DFT results

compound  symmetry  system  method  remark  harmonic manganese–arsenic stretch constant for the 4 closest arsenic atoms [eV/Å²]
zinc-blende indium arsenide  F4̄3m  Mn incorporated on the In sublattice, charge state -1, 5 unpaired electrons  DFT-PBEsol  the host's gap nearly or wholly closes in this functional  4.5